First-principles data

According to r²SCAN+D4, BiLa2I5 (space group C2/m) has a net magnetic moment of 0.0 μB/atom. According to r²SCAN+rVV10, cubic Na3SbSe4 has a bulk modulus of 24 GPa, a shear modulus of 6 GPa and a Young's modulus of 18 GPa. According to GGA-PBE, CaK2Te2 (space group Ibam) has a density of 2.82 g/cm³, an energy above competing phases of 62 meV/atom and a cohesive energy of 2.92 eV/atom. At the r²SCAN+U level, WCrSr2O6 (space group C2/m) shows a density of 6.94 g/cm³. According to GGA-PBE, SnLa (space group Fm-3m) has a volume of 36 Å³/atom. According to HSE, Mn2CN2S (space group P-6m2) has a computed band gap of 2.7 eV. At the r²SCANh level, CsSbF6 (space group R-3) shows a net magnetic moment of 0.0 μB/atom. At the r²SCAN+U level, Fe3TaO6 (space group P1) shows a formation energy of -2.1 eV/atom. At the r²SCAN+U level, Ra2WMoO6 (space group I4/mmm) shows a largest atomic moment of 1.69 μB, a magnetisation of 0.00 T and a lead of parallel spins over the best other order of -130 meV per magnetic atom. According to r²SCAN, SnAuSc (space group P6_3mc) has a shear modulus of 43 GPa and a Young's modulus of 112 GPa. According to r²SCAN, Mg3Pd3Sn4 (space group Im-3m) has a density of 6.87 g/cm³, a cohesive energy of 3.47 eV/atom and a states at Fermi level of 0.25 per eV per atom. At the r²SCAN+rVV10 level, MnTl2O4 (space group C2/m) shows a volume of 16 Å³/atom.